crystal & symmetry & case & method & substitution energy [eV] \\
\hline
Ba$_2$As & #62 & Ge substituting for As ($\mathrm{Ge_{As}}$), 1 in 8 & DFT (PBEsol) & 0.98 \\